Calculations on the (110) surface of WMoPt4 (P4/mmm) (5.8 Å film) with r2SCAN yield a calculated band gap of 0.00 eV. With HSE06, we obtain for the (100) surface of RuCo2Ni2 (C2/m) (3.6 Å film) a density of states within about 0.2 eV of the Fermi level of 0.403 states/eV per atom, a spin polarisation near the Fermi level of -30.86 % and a largest spin moment on one atom of 2.141 μB. With r2SCAN, we obtain for the (001) surface of LaNiAu2 (Cmcm) (3.7 Å film) a surface energy of 1.31 J/m². Calculations on the (001) surface of Ti4Nb3 (I4/mmm) (11.1 Å film) with r2SCAN+D3(BJ) yield a surface energy of 3.00 J/m².